Calculations on monoclinic C2Br2F4 in P2_1/c with r2SCAN+rVV10 yield an electron effective mass along a direction 24° from [101] of 1.3 mₑ, an electron effective mass me* along the b direction of 5.9 mₑ and an electron effective mass along a direction 3° from [10−1] of 12 mₑ.
With r2SCAN+rVV10, we obtain for orthorhombic Y2HfS5 in Cmcm an electron effective mass along [100] of 0.46 mₑ, an electron effective mass me* along the b direction of 0.85 mₑ and an electron effective mass along c of 0.86 mₑ.
With DFT-r2SCAN, we obtain for triclinic Hf15SiO32 in P1 an electron effective mass along a direction 16° from [110] of 1.8 mₑ, an electron effective mass along a direction 17° from [1−11] of 2.3 mₑ and an electron effective mass along a direction 16° from [1−1−1] of 11 mₑ.
Calculations on RbVP2O7 in P21/c with r2SCAN+U yield an electron effective mass along c of 4.5 mₑ and an electron effective mass me* along the b direction of 9.2 mₑ.